First-principles data

triclinic Ga1 In3 S6 (space group P1, #1) by HSE03 => median optical transition energy E_med 6.554 eV
monoclinic C3 O3 Rb1 (space group C2/m, #12) by DFT-PBEsol => median optical transition energy E_med 1.629 eV
Ca2CdAsSb (space group Cmc21) by DFT-PBEsol => median optical transition energy E_med 2.961 eV
delafossite AgAlO2 (space group R-3m) by DFT-PBEsol => median optical transition energy E_med 4.765 eV